First-principles data

[DFT (r2SCAN)] TiRuFeGe [F4̄3m], (110)-oriented surface, 10.4 Å thick (remark: doubtful: the cells may be in different spin or electronic states, so their differences needn't come from the stated change): mean distance to the closest neighbouring atom = 2.492 Å, min. internuclear distance = 2.396 Å
[DFT (r2SCAN)] CaBiO₂I [Cmcm], (110)-oriented surface, 10.5 Å thick: VBM depth below vacuum = 5.6 eV